DFT results

At the r2SCAN+rVV10 level, lead(II) sulfide (#186) (300 K) shows a percentage ratio of third-order to harmonic forces under classical thermal sampling of 24, a four-phonon share of heat-carrying phonon scattering in per cent of 15 and a percentage of lattice thermal conductivity from wave-like tunnelling of 14. According to r2SCAN+rVV10, VW4Se10 (#160) (300 K) has a percentage ratio of third-order to harmonic forces under classical thermal sampling of 13, a four-phonon share of heat-carrying phonon scattering in per cent of 3 and a percentage of lattice thermal conductivity from wave-like tunnelling of 0.00. At the r2SCAN+rVV10 level, Rb2CdCl2F2 (I4/mmm) (at 300 K) shows a percentage ratio of third-order to harmonic forces under classical thermal sampling of 29, a four-phonon share of heat-carrying phonon scattering in per cent of 15 and a percentage of lattice thermal conductivity from wave-like tunnelling of 9. At the r2SCAN meta-GGA level, alpha-yttrium pyrosilicate (600 K) shows a percentage ratio of third-order to harmonic forces under classical thermal sampling of 19, a four-phonon share of heat-carrying phonon scattering in per cent of 18 and a percentage of lattice thermal conductivity from wave-like tunnelling of 54. At the r2SCAN meta-GGA level, gallium monoxide (#71) (300 K) shows a percentage ratio of third-order to harmonic forces under classical thermal sampling of 15, a four-phonon share of heat-carrying phonon scattering in per cent of 11 and a percentage of lattice thermal conductivity from wave-like tunnelling of 2. According to r2SCAN+rVV10, TlErSe2 (#166) (600 K) has a percentage ratio of third-order to harmonic forces under classical thermal sampling of 29, a four-phonon share of heat-carrying phonon scattering in per cent of 31 and a percentage of lattice thermal conductivity from wave-like tunnelling of 14. According to r2SCAN+U, Li3Ni2SbO6 (C2/m) (at 300 K) has a percentage ratio of third-order to harmonic forces under classical thermal sampling of 16, a four-phonon share of heat-carrying phonon scattering in per cent of 19 and a percentage of lattice thermal conductivity from wave-like tunnelling of 11. According to r2SCAN+rVV10, BiAl2Se4 (P4/nnc) (at 600 K) has a percentage ratio of third-order to harmonic forces under classical thermal sampling of 24, a four-phonon share of heat-carrying phonon scattering in per cent of 12 and a percentage of lattice thermal conductivity from wave-like tunnelling of 11.